Simulation summary

formula & space group & case & method & remark & result \\
\hline
tetragonal intermetallic RuCo$_2$Ni & P4/mmm & - & PBEsol & - & bulk elastic modulus 241 GPa \\
rhombohedral Mg$_4$Ta$_3$TiN$_8$ (magnesium tantalum titanium nitride) & R$\bar{3}$m & Ti$_{Mg}^{0}$ (site 1 of 2), 32-atom cell, μ$_i$ = μ$_i$(pure element) & r²SCAN+SOC & doubtful: it includes the strain energy of another functional's geometry & defect formation enthalpy ΔH$_f$ -1.0 eV \\
trigonal NiCuSb$_2$ (nickel copper antimonide) & P$\bar{3}$m1 & (10$\bar{1}$0) surface plane, 14.0 Å thin film & PBEsol & - & work function 4.5 eV \\
CaSnP2O8 & C2/m & Pb substituting for Sn, 1 in 4 & N12 & - & computed widest DOS gap near the Fermi level E$_F$ 2.365 eV; computed energy separation between the highest filled and lowest empty states 2.365 eV \\
PdNiF6 & R-3 & (11-20) surface, 12.3 Å film & r²SCAN+rVV10 & - & ionisation energy 8.5 eV \\
Hg3ZnSe4 & I-42m & neutral Hg vacancy (site 2 of 2), 32-atom cell & r2SCAN & - & mean outward NN displacement Δr around the defect -0.246 Å; maximum host-atom displacement 0.290 Å \\
monoclinic SrCaSCl$_2$ & P2/m & - & vdW-DF2 & - & volume per atom 29 Å3/atom \\
tetragonal TiNi$_2$Si$_3$ (titanium nickel silicide) & I4/mmm & Zn$_{Ni}$ (5-fold site), site fraction 1/16 & HSE06 & - & substitution energy E$_{sub}$ 3.1 eV \\
triclinic intermetallic Ag$_8$In$_2$Sn & P$\bar{1}$ & Sn$_{In}^{0}$, supercell of 33 atoms & HSE06 & - & N(E) within ~0.4 eV of E$_F$ 0.245 states/eV per atom \\
Cs2UI6 & P-3m1 & (10-10) surface, 14.3 Å film & r2SCAN & - & maximum local spin moment 2.072 μ_B \\
orthorhombic MgB$_7$ (magnesium boride) & Imma & - & AM05 & doubtful: it includes the strain energy of another functional's geometry & heat of formation -0.1 eV/atom \\
BaZnGe3 & I4mm & - & PBEsol & - & N(E) within ~0.4 eV of E$_F$ 0.319 states/eV per atom \\